First-principles data

At the rev-vdW-DF2 level, ScRuZn2 in I4/mmm (constrained to the YRuZn2 lattice) shows a density of states within about 0.2 eV of the Fermi energy of 0.465 states/eV per atom and a Fermi-surface average of vF of 5.289 10⁵ m/s.

At the HSE06 level, B11 TiAu in P4/nmm (uniaxial strain ∥ [001]: +2.4%, transverse dimensions constant) shows a density of states within about 0.2 eV of the Fermi energy of 0.399 states/eV per atom, a Fermi-surface average of vF of 5.632 10⁵ m/s, a total energy per atom referenced to zero strain of 6.149 meV/atom and a uniaxial normal stress (compression negative) of 4.631 GPa.